HSE06-D3(BJ)//r2SCAN+rVV10 predicts that the reaction [C5H7O2]* + Ru(tmm)(CO)3 → [C5H7O2]Ru(tmm)(CO)2* + CO (Ru(tmm)(CO)3 = tricarbonyl(trimethylenemethane)ruthenium) at a full inhibitor layer of acetylacetone (enol) (bound by Hacac + OH* → C5H7O2* + H2O; 3.3 per nm²) on amorphous HfO2 with 6.7 OH per nm² (1.19 nm² cell) (remark: not checked against measurements; one patch of a glass that a learned potential made) has an energy of the transition state with respect to the separated reactants of 1.72 eV, a ΔE‡ (from the adsorbed state) of 2.30 eV, an adsorbed-product state energy with respect to the isolated reactants of 1.36 eV and an energy of the separated products relative to the separated reactants of 1.31 eV.
HISS gives a vacancy of Ga next to a vacancy of O in InGaZnO4 (space group P2/m) (with its cations ordered, on the O site with 2 Ga + 2 Zn neighbours at a mean 1.99 Å, net spin 2 μB at charge +1 and 1 μB at charge 0) (remark: one charge is never the lowest (negative U); this method missed its lab check) a donor level (0/1+) above E_v of 1.42 eV and a donor level (0/1+) below E_c of 2.62 eV.
r2SCAN+rVV10 gives the reaction O-H* + O-Hf(NEtMe)3* → (O)2Hf(NEtMe)2* + HNEtMe (later ligand exchange; following O-H* + Hf(NEtMe)4 → O-Hf(NEtMe)3* + HNEtMe; the grafted Hf is bonded to one O and one OH of the surface) on hydroxylated α-cristobalite SiO2(101) with 4.9 single silanols per nm² (1.63 nm² surface cell) (remark: not checked against measurements) a reaction energy with products at infinite separation of -0.09 eV, a reaction energy to separated products at the most favourable site found of -0.28 eV, a surface reaction energy excluding product desorption of -0.43 eV and an energy needed to release the adsorbed product into the gas phase of 0.34 eV.
DFT (r2SCAN) gives Co at the Σ5 (310)[001] symmetric tilt grain boundary in fcc Cu (one solute atom per 0.81 nm²) (remark: only its sign was checked against measurements) a Rice-Wang change in cleavage work per impurity atom (negative when embrittling), impurity left in place on cleavage of 0.24 eV and a ΔW_sep per unit area, no solute redistribution after cleavage of 0.05 J/m2.
transition-state theory on r2SCAN+rVV10 gives the reaction HfCpCl3 → Hf(C5H5)Cl2* + Cl* (HfCpCl3 = trichloro(cyclopentadienyl)hafnium) at a full inhibitor layer of acetylacetone (enol) (bound by Hacac → C5H7O2* + ½ H2; 2.5 per nm²) on Ru (0001), bare (1.57 nm² surface unit cell, gas-phase pressure of 10 Pa) (remark: not checked against measurements; from a constrained structure, not a true saddle; the inhibitors move aside, over an unknown barrier; the top may be a constrained point on the way into the layer; with estimated vibrations) a log10 A (s⁻¹), reaction from the adsorbed state, 250 °C of 12.4 and a log10 of the forward rate constant from the adsorbed state (s⁻¹) at 250 °C of 2.4.